First-principles data

With DFT-r2SCAN, we obtain for Pr5Fe2B6 [R-3m] (remark: 4f moments left out) a largest local moment of 1.91 μB, a saturation magnetisation μ_0M_s of 0.00 T, a magnitude of the spin polarization at the Fermi level of 0.00 % and an energy of the lowest non-ferromagnetic order relative to the ferromagnetic state of -39 meV per magnetic atom.